Q: What does HSE give for a complex of silicon substituting for hafnium and silicon substituting for hafnium (Si_Hf–Si_Hf) in m-hafnium(IV) oxide (net spin 1 μB at charge +1 and 0 μB at charge 0) (remark: from an extrapolated curve; such values missed their lab check)?
A: The relaxation energy (charge +1, from the geometry of charge 0) is 1.26 eV and the Huang Rhys factor (charge +1, from the geometry of charge 0) is 38.

Task: estimate the r2SCAN ΔSCF on r2SCAN+rVV10 geometries result for a C atom (in a molecule with no bond to the surface; bonded to 3 H and O; C-O 1.41 Å) of intact adsorbed Hf(OMe)4 on α-cristobalite SiO2(101) with 2.4 OSiMe3 and 2.4 OH per nm² (coverage 0.61 per nm²) (remark: its lab check passed, but had no case like this; one of several forms of this termination).
Answer: core-level C 1s binding energy (from the vacuum level of the adsorbate-free surface, calibrated to one measured line) 290.60 eV